Simulation summary

FePb2 (space group Pnnm), on the lattice of FeSb2 / DFT-PBEsol / density of states within about 0.2 eV of the Fermi level: 0.594 states/eV per atom / spin polarisation near the Fermi level: 6.49 % / largest spin moment on one atom: 0.148 μB
GaAlAsSb (space group R3m, No. 160), (10-10) in-plane biaxial strain of +1% / DFT-PBE (remark: without LO-TO splitting) / top optical phonon: 310 cm-1